Calculated properties

DFT-HSE06 gives Cu on Ge's site in rutile GeO2 (space group P42/mnm) (charge -2, spin 1/2, about C2h symmetry, nucleus: Cu with 6 O at 1.95 to 2.05 Å, part of the defect and with the most spin) (remark: transition-metal guests' couplings missed their lab check; the orbital term is left out, and may be large) a ⁶³Cu anisotropic hyperfine constant b (A∥ = a + 2b) of 277 MHz.
LAK on r2SCAN geometries gives an O atom (bonded to 1 In and 2 Ga; 3.21 Å from the defect) at interstitial H (charge +1; as a hydroxyl; nearest metals Ga at 2.5 Å, In at 2.6 Å, Ga at 2.6 Å, In at 2.7 Å and In at 2.9 Å) in a-In-Ga-O (cation ratio In:Ga = 1:2) (remark: such values missed their lab check; a learned potential made the glass) a ¹⁷O quadrupolar coupling constant C_Q of 5.78 MHz.
r2SCAN with half a core hole predicts that an O atom (neighbours Zn at 1.93 Å (which has 4 O), Zn at 1.94 Å (4 O), Ga at 2.02 Å (5 O), In at 2.25 Å (6 O)) in amorphous In-Ga-Zn oxide (In:Ga:Zn = 5:1:6) (defect-free, quenched sample 6, 1 eV broadening, energy scale calibrated to ZnO's measured peak) (remark: not checked against measurements; a learned potential made the glass) has an absolute height of the 1st of 2 peaks in the oxygen K-edge absorption spectrum of 1.03 Mb and an O K-edge absorption cross section at the 2nd of 2 peaks of 1.08 Mb.
TASK on r2SCAN geometries gives hexagonal InN (P63mc) with S substituting for 6.25% of the N atoms (2.0×10²¹ cm⁻³) (periodic array of neutral dopants, at the undoped r2SCAN lattice, no spin-orbit coupling) (remark: not checked against measurements) a doping-induced valence band edge shift (aligned at the host cores) of -0.080 eV, a Bloch spectral weight of the VB edge of 92 %, a S character of the VBM of 1.2 %, a CBM shift upon doping, with host-core alignment of -0.089 eV, a CBM spectral weight of 95 % and a S-projected weight of the conduction-band edge of 1.6 %.
rev-vdW-DF2 gives Ru(PhEt) adsorbed on Ru(10-15) precovered with 13.3 O per nm² (1.35 nm² cell, PhEt: ethylbenzene) (remark: the search may have missed a lower arrangement of the layer) a d_min(Ru_ads-Ru_surf) of 2.75 Å, a max. C-C bond length (adsorbate) of 1.53 Å and a longest Ru-C bond length in the adsorbate of 2.29 Å.
optB88-vdW on rev-vdW-DF2 geometries gives an ordered monolayer of the alkyne C8H6 (R-C≡CH → RCC* + ½ H2, R = phenyl) on bare Cu(100) (3.94 molecules per nm², 2 per cell) (remark: this kind of calculation missed its lab check; such changes were mostly too negative; noisy by about 0.05 eV) a change in work function after coating (Δφ) of -1.32 eV.
r2SCAN+rVV10 predicts that the reaction Si-O + NH3 → Si-NH2 + H-O of one molecule with one Si-O bond in amorphous-phase CaMgSi2O6 (at one 1.6 Å bond picked as typical, with the attacked Si bonded to 4 O, and the leaving O to 1 Si, 1 Mg and 1 Ca at angles of 118° and 144° to the bond, at the transition state) (remark: a learned potential made the glass; other bonds change too; leaves out any barrier to the bond's final parting) has an imag. freq. (rest of host fixed) of 150 cm-1, a r(Si_attacked–O_leaving) of 1.65 Å, a distance from the molecule-derived N to the attacked Si site of 2.38 Å, a N–H distance (N from the molecule, H the transferred atom) of 1.67 Å and a leaving O–transferred H separation of 0.99 Å.
HSE06 ΔSCF on r2SCAN+rVV10 geometries gives an F atom (in F4Mo; bonded to Mo, and to Al of the surface; F-Mo 2.24 Å, F-surface Al 1.78 Å) of reacted MoF6 (split into F4Mo (on Al and N) and 2 × F (on Al)) on clean (10-10)-oriented AlN surface (coverage 1.08 per nm²) (remark: its lab check passed, but had no case like this; other products may be lower) a F 1s BE (vs. E_vac of the adsorbate-free surface, one-point calibration to experiment) of 690.34 eV.
r2SCAN+rVV10 gives the band of the torsion of SH bonded to Ge (one mode per cell) at the reacting site after the step S-H* + SiMe3(NMe2) → S-SiMe3* + HNMe2 on germanium (100)-(2×1) surface with one SH group and one hydrogen atom per dimer and the groups lined up on one side of the row (1.3 nm² cell) (remark: the product may have lower forms) a harmonic vibrational wavenumber ν̃ of 346 cm-1 and a harmonic frequency with H replaced by D of 248 cm-1.
transition-state theory with Eckart tunneling on PW6B95-D3(BJ)//ωB97X-D3(BJ) gives Al(C2H5)(NH2)2 + NH3 → Al(NH2)3 + C2H6 (gas-phase protonolysis) (remark: the same calculation in ωB97M-V missed its lab check on rates) a log10 k_HPL at 100 °C (k in cm³/molecule/s) of -19.2, a log10 k_HPL at 200 °C (k in cm³/molecule/s) of -18.1, a log10 k_HPL at 300 °C (k in cm³/molecule/s) of -17.2 and a log10 k_HPL at 400 °C (k in cm³/molecule/s) of -16.5.
rev-vdW-DF2 predicts that the CH2CH* → CH2C* + H* step on a θ-CuAl2(101) slab with mixed Al/Cu termination (remark: not checked against measurements; the surface itself rearranges) has an energy of reaction with all species adsorbed separately of 0.53 eV.
r2SCAN-D4/SMD//B3LYP-D4 predicts that acid hydrolysis of the Sc–N bond in the ScN cluster model ScCl2(H2O)-NHSc(OH)2(H2O) by aqueous H3O⁺ (3 further explicit waters, etchant at 1 mol/L, hydrolysis) (remark: this method missed its lab check; the metal has fewer neighbors than in many solids, so may react far more easily than its film; the metal may hold too few waters; ωB97M-V's barriers on metals are below measured ones; forms with a further bridge, which can be much lower, were left out) has a Gibbs free energy of activation ΔG‡ at 25 °C for the greatest climb from the reactants or any previously reached minimum of 56.3 kJ/mol and a log10 k (Eyring, per bond, k in s⁻¹, 25 °C, 1 M etchant) of 2.9.
r2SCAN on HSE06 geometries predicts that a P–B defect pair (P_{Si}–B_{Si}) in HfSiO4 (space group I41/amd) (charge -1, spin 1/2, about C1 symmetry) (remark: this charge is never the stable one) has a net unpaired spin on all boron atoms combined of 0.00 electrons, a net unpaired spin on all hafnium atoms combined of 0.05 electrons, a net unpaired spin on all oxygen atoms combined of 0.46 electrons, a net unpaired spin on all phosphorus atoms combined of 0.48 electrons and a net unpaired spin on all silicon atoms combined of 0.01 electrons.
r2SCAN on HSE06 geometries predicts that Bi substituting for Al in alpha-Al2O3 (charge -1, spin 1/2, about C3 symmetry, nucleus: Al with 6 O at 1.85 to 2.00 Å, 4.65 Å from the atom with the most spin, mean of 3 alike) (remark: the isotropic part lacks core polarization) has an isotropic component of the aluminum-27 hyperfine interaction of 8.63 MHz and a ²⁷Al anisotropic hyperfine constant b (A∥ = a + 2b) of 0.64 MHz.
r2SCAN+rVV10 predicts that a 6-atom Ti cluster on monolayer MoS2 (lowest form found, unreacted with the surface) (remark: this method missed its lab check; the intact adatom is only metastable; rests on an intact structure that is metastable against reacting with the surface) has an E_b/n relative to isolated adatoms (positive = attractive) of 1.17 eV and an energy to remove one atom from the cluster as an isolated adatom of 1.47 eV.
DFT-PBEsol predicts that the band of the antisymmetric C-H stretch of CH3 bonded to Si (6 modes per cell) at the reacting site after the step O-H* + SiMe3(NMe2) → O-SiMe3* + HNMe2 on α-quartz SiO2(0001) with 9.7 geminal silanols per nm² (1.4 nm² cell) (remark: the product may have lower forms) has an average length of the stretching bonds of 1.103 Å.